Simulation summary

GGA-PBEsol run on hexagonal HfLa₃Sb₅ (P6₃/mcm, #193) finished: PBEsol orientation-averaged coefficient of linear thermal expansion α at 300 K in the full quasiharmonic approximation = 13.3 ppm/K, PBEsol percentage of the other modes' thermal expansion cancelled at 300 K by phonons that stiffen on expansion = 0.0 %, mismatch in average coefficient of linear thermal expansion (CLTE) between 300 and 1000 K against a reference of 8 × 10⁻⁶/K (PBEsol) = 4.6 ppm/K
GGA-PBEsol run on rhombohedral In₃HgSb₃Te (R3m, #160) finished: PBEsol orientation-averaged coefficient of linear thermal expansion α at 300 K in the full quasiharmonic approximation = 6.3 ppm/K, PBEsol percentage of the other modes' thermal expansion cancelled at 300 K by phonons that stiffen on expansion = 36 %
GGA-PBEsol run on hexagonal Zr₅Ge₃C (P6₃/mcm, #193) finished: PBEsol orientation-averaged coefficient of linear thermal expansion α at 300 K in the full quasiharmonic approximation = 7.9 ppm/K, PBEsol percentage of the other modes' thermal expansion cancelled at 300 K by phonons that stiffen on expansion = 0.0 %
GGA-PBEsol run on Mo3Sb7 (Im-3m) finished: PBEsol orientation-averaged coefficient of linear thermal expansion α at 300 K in the full quasiharmonic approximation = 8.9 ppm/K, PBEsol percentage of the other modes' thermal expansion cancelled at 300 K by phonons that stiffen on expansion = 0.0 %, mismatch in average coefficient of linear thermal expansion (CLTE) between 300 and 1000 K against a reference of 8 × 10⁻⁶/K (PBEsol) = 0.8 ppm/K
GGA-PBEsol run on HoPd4Ge3 (P4/mmm) finished: PBEsol orientation-averaged coefficient of linear thermal expansion α at 300 K in the full quasiharmonic approximation = 14.5 ppm/K, fraction of the positive contribution to thermal expansion canceled by modes with negative Grüneisen parameters at 300 K (PBEsol) = 0.0 %
PBEsol, fully quasi-harmonic run on NbSb2 (C2/m) finished: PBEsol orientation-averaged coefficient of linear thermal expansion α at 300 K in the full quasiharmonic approximation = 8.1 ppm/K
PBEsol, fully quasi-harmonic run on rhombohedral In₂ErPmTe₄ (R3̄m, #166) finished: PBEsol orientation-averaged coefficient of linear thermal expansion α at 300 K in the full quasiharmonic approximation = 22.9 ppm/K
GGA-PBEsol run on cubic PtLa (Fm3̄m, #225) finished: PBEsol orientation-averaged coefficient of linear thermal expansion α at 300 K in the full quasiharmonic approximation = 10.0 ppm/K, fraction of the positive contribution to thermal expansion canceled by modes with negative Grüneisen parameters at 300 K (PBEsol) = 9 %
GGA-PBEsol run on trigonal Ga₂ZnPdLi₂ (P3̄m1, #164) finished: PBEsol orientation-averaged coefficient of linear thermal expansion α at 300 K in the full quasiharmonic approximation = 30.9 ppm/K, PBEsol percentage of the other modes' thermal expansion cancelled at 300 K by phonons that stiffen on expansion = 0.0 %, PBEsol product Bα_L² of the 0 K bulk modulus and the squared mean linear expansivity at 300 K = 47.2 J/(m³ K²)
PBEsol, fully quasi-harmonic run on tetragonal BiBa₂KO (P4/mmm, #123) finished: PBEsol orientation-averaged coefficient of linear thermal expansion α at 300 K in the full quasiharmonic approximation = 33.6 ppm/K
GGA-PBEsol run on monoclinic Mo₂Th₂C₃ (C2/m, #12) finished: PBEsol orientation-averaged coefficient of linear thermal expansion α at 300 K in the full quasiharmonic approximation = 4.7 ppm/K, PBEsol percentage of the other modes' thermal expansion cancelled at 300 K by phonons that stiffen on expansion = 0.0 %
GGA-PBEsol run on tetragonal InPd₂Na (I4/mmm, #139) finished: PBEsol orientation-averaged coefficient of linear thermal expansion α at 300 K in the full quasiharmonic approximation = 20.2 ppm/K, fraction of the positive contribution to thermal expansion canceled by modes with negative Grüneisen parameters at 300 K (PBEsol) = 0.0 %
GGA-PBEsol run on orthorhombic NiSi₂P₃ (Imm2, #44) finished: PBEsol orientation-averaged coefficient of linear thermal expansion α at 300 K in the full quasiharmonic approximation = 3.2 ppm/K, PBEsol percentage of the other modes' thermal expansion cancelled at 300 K by phonons that stiffen on expansion = 42 %
PBEsol, fully quasi-harmonic run on tetragonal TlLiI₂ (I4/mcm, #140) finished: PBEsol orientation-averaged coefficient of linear thermal expansion α at 300 K in the full quasiharmonic approximation = 93.7 ppm/K
PBEsol, fully quasi-harmonic run on NaBaIrH6 (F-43m) finished: PBEsol orientation-averaged coefficient of linear thermal expansion α at 300 K in the full quasiharmonic approximation = 29.9 ppm/K
GGA-PBEsol run on cubic CdLa₃O (Pm3̄m, #221) finished: PBEsol orientation-averaged coefficient of linear thermal expansion α at 300 K in the full quasiharmonic approximation = 11.2 ppm/K, fraction of the positive contribution to thermal expansion canceled by modes with negative Grüneisen parameters at 300 K (PBEsol) = 0.0 %, absolute value of the thermal pressure coefficient at 300 K (PBEsol) = 2.16 MPa/K